DFT results

Q: What does HSE06 hybrid DFT give for the (100) surface of WTaAs3 (C2/m) (16.6 Å film)?
A: The vacuum work function is 4.93 eV.

Task: estimate the HSE06 hybrid DFT result for a (110)-oriented RuRhPt2Al4 surface (P4mm) (slab thickness = 4.3 Å).
Answer: calculated band gap E_g 0.00 eV